r2SCAN ΔSCF on r2SCAN+rVV10 geometries gives a surface Si atom (bonded to 4 Si; level with the surface's top heavy atom; one of 3 alike) of bare Si(111), with adatoms and rest atoms (2×2) (remark: the real surface's full reconstruction is left out) a Si 2p3/2 binding energy (referenced to the vacuum level, calibrated to one measured line) of 104.58 eV, a ΔBE(Si 2p3/2) vs. the substrate peak of 0.51 eV, an initial-state term of ΔEB(Si 2p3/2) relative to the substrate line of 0.74 eV and a final-state (screening) contribution to the Si 2p3/2 binding energy shift from the substrate line of -0.23 eV.